Compound	Case	Method	Remark	Al 2p3/2 core ionization energy (relative to the vacuum level of the surface with no adsorbate, calibrated using one experimental peak) [eV]
OH-terminated amorphous Al₂O₃ (7.2 OH nm⁻²)	surface Al atom (bonded to 5 O, and to N of the adsorbate; 1.9 Å below the adsorbate-free surface's top heavy atom) beside intact adsorbed (3-aminopropyl)triethoxysilane, adsorbed at an areal density of 0.45/nm²	PBEsol ΔSCF on r2SCAN+rVV10 geometries	its lab check passed, but had no case like this; one small patch, and a learned potential made the glass; the surface is metastable, as it has a lower form; its calibration, in a metal, may not carry over	79.30